Si, Au substitutional adjacent to the vanadium interstitial, charge 0, spin 1, about C3v symmetry, nucleus: Si with 4 Si at 2.35 to 2.36 Å, 8.22 Å from the atom with the most spin, mean of 3 alike by HSE06 (remark: the isotropic part lacks core polarization) => eigenvalue of A(²⁹Si) closest to zero 4.81 MHz, ²⁹Si hyperfine parameter A2 (principal values ordered by magnitude) 4.94 MHz, ²⁹Si A-tensor eigenvalue of greatest magnitude 8.82 MHz
4H-SiC, Si_C-F_i pair, 4H polytype, charge 0, spin 1/2, on the hexagonal site of C, about Cs symmetry, nucleus: Si with 4 C at 1.88 to 1.89 Å, 4.84 Å from the atom with the most spin by HSE06 (remark: this charge is never the stable one; the isotropic part lacks core polarization) => eigenvalue of A(²⁹Si) closest to zero -11.4 MHz, ²⁹Si hyperfine parameter A2 (principal values ordered by magnitude) -11.9 MHz, ²⁹Si A-tensor eigenvalue of greatest magnitude -20.4 MHz
low quartz (SiO2), B_Si-Li_i pair, charge -1, spin 1/2, about C1 symmetry, nucleus: Si with 4 O at 1.66 to 1.75 Å and 1 Li at 2.60 Å, with the most spin by HSE06 (remark: this charge is never the stable one; the isotropic part lacks core polarization) => eigenvalue of A(²⁹Si) closest to zero -698 MHz, ²⁹Si hyperfine parameter A2 (principal values ordered by magnitude) -706 MHz, ²⁹Si A-tensor eigenvalue of greatest magnitude -806 MHz
HfSiO4 (space group I4_1/amd, tetragonal), Ti_Hf-V_O pair, charge +1, spin 1/2, about Cs symmetry, nucleus: Si with 4 O at 1.63 to 1.65 Å, 3.56 Å from the atom with the most spin by HSE06 (remark: the isotropic part lacks core polarization) => eigenvalue of A(²⁹Si) closest to zero -5.87 MHz, ²⁹Si hyperfine parameter A2 (principal values ordered by magnitude) -5.95 MHz, ²⁹Si A-tensor eigenvalue of greatest magnitude -7.76 MHz
zincblende Si0.5Ge0.5, Ga_Si-H_i pair, an ordered alloy, charge -1, spin 1/2, about Cs symmetry, nucleus: Si with 4 Ge at 2.38 to 2.40 Å, 8.23 Å from the atom with the most spin by HSE06 (remark: this charge is never the stable one; probably depends on the cell's size; the isotropic part lacks core polarization) => eigenvalue of A(²⁹Si) closest to zero -19.3 MHz, ²⁹Si hyperfine parameter A2 (principal values ordered by magnitude) -19.8 MHz, ²⁹Si A-tensor eigenvalue of greatest magnitude -22.1 MHz